Computed values

Q: What does r²SCAN give for Si$_4$Se$_3$ (Pmmn)?
A: The mass per unit volume is 3.33 g/cm^3, the cohesion energy is 4.01 eV per atom and the N(E$_F$) is 0.039 per eV per atom.

Task: estimate the r²SCAN result for Hf$_4$AlAs (I422).
Answer: mass per unit volume 11.64 g/cm^3, energy above the convex hull of competing phases -36 meV per atom, cohesion energy 6.00 eV per atom and N(E$_F$) 0.33 per eV per atom

Q: What does r²SCAN give for the (1-31) surface of Zr5C4 (P-1)?
A: The E$_{surf}$ is 1.85 J m⁻².

Task: estimate the r2SCAN+U result for ScV$_2$O$_6$ (C2/m) (remark: the magnetic order is undecided).
Answer: net magnetization 0.11 μB/atom

Task: estimate the RPBE result for a (1 0 1)-oriented surface of CuGa (Pnma).
Answer: electron work function 4.14 eV

Q: What does r²SCAN give for Ir$_{16}$ZnSi$_{15}$ (Cm)?
A: The modulus of elasticity in shear is 100 GPa and the elastic modulus is 262 GPa.

Task: estimate the r²SCAN result for a (01$\bar{1}$2)-oriented surface of PrAgGa$_2$ (R$\bar{3}$m) (remark: on (01−12), C next to Pr, H to Ga and Pr).
Answer: dissociative chemisorption energy of CH$_4$ with fragments on neighbouring sites at the r²SCAN level 0.36 eV

Task: estimate the HSE result for Gd$_2$O$_2$(CO$_3$) (Cmcm).
Answer: computed E$_{gap}$ 5.84 eV

Q: What does r2SCAN+rVV10 give for the (041) surface of TaV2C (Cmcm)?
A: The electron work function is 4.08 eV.

Task: estimate the HSE result for Sn$_2$Nb$_2$O$_7$ (C2/m).
Answer: volume 14.5 Å3/atom

Task: estimate the r²SCAN result for a (11$\bar{2}$0)-oriented surface of HfCuGe (P$\bar{6}$2m).
Answer: E$_{surf}$ 1.68 J m⁻²

Q: What does r²SCAN give for a (1 0 $\bar{3}$)-oriented surface of Fe$_3$Ni$_3$B$_2$ (P2$_1$)?
A: The E$_{surf}$ is 2.47 J m⁻².